First-principles data

Co4Cu3Ag3Al4 (P-1) by GGA-PBEsol → density of states within about 0.4 eV of the Fermi level 0.725 states/eV per atom
Ca5Ir3O12 (P-62m), point defect C_O (4-fold site), on 1 of 24 sublattice sites by r²SCAN → density of states within about 0.4 eV of the Fermi level 0.438 states/eV per atom
V10Ge7 (P-31m), Sb substituting for Ge (12-fold site), 1 in 14 by GGA-PBEsol → density of states within about 0.4 eV of the Fermi level 0.825 states/eV per atom
Hf3TiPd2 (P4mm), point defect v_Pd^0 (13-fold site), 24-site supercell by r²SCAN → density of states within about 0.4 eV of the Fermi level 0.757 states/eV per atom
SrPt3P (C2/m), point defect Pt_i^0, 30-site supercell by r²SCAN → density of states within about 0.4 eV of the Fermi level 0.283 states/eV per atom
W2MoReS8 (Imm2), neutral Re-on-W antisite, 24-atom cell by rev-vdW-DF2 (remark: doubtful: the cells may differ in a second way, such as a distortion that only some of them made, so their differences needn't come from the stated change) → density of states within about 0.4 eV of the Fermi level 0.399 states/eV per atom
Ca2MgZn4Ge3 (P-4m2) by HSE → density of states within about 0.4 eV of the Fermi level 0.170 states/eV per atom
BaNiSi (Cmce) by r²SCAN → density of states within about 0.4 eV of the Fermi level 0.644 states/eV per atom